Q: What does RPBE on rescaled r²SCAN geometries give for interstitial C in PtAl2 (Fm-3m) (C takes a site of Pt and pushes that atom out, under 1 bar each of CH4 and H2, if no compound forms) (remark: not checked against measurements; the lowest interstitial has a host atom off its site, which may take a high barrier to reach; in the undisturbed crystal it would dissolve less, bind to vacancies more strongly and perhaps move faster)?
A: The base-10 logarithm of the solid solubility of carbon at 100 °C in atoms per matrix atom is -38.3, the base-10 logarithm of the solid solubility of carbon at 400 °C in atoms per matrix atom is -18.2 and the base-10 logarithm of the solid solubility of carbon at 800 °C in atoms per matrix atom is -8.6.

Task: estimate the PBEsol on rescaled r²SCAN geometries result for an interstitial C atom in Au (No. 225) (CH4 and H2 partial pressures of 1 bar each, compound formation neglected) (remark: the same calculation in r2SCAN missed its lab check on heats of solution).
Answer: base-10 logarithm of the solid solubility of carbon at 100 °C in atoms per matrix atom -62.2, base-10 logarithm of the solid solubility of carbon at 400 °C in atoms per matrix atom -32.0 and base-10 logarithm of the solid solubility of carbon at 800 °C in atoms per matrix atom -17.8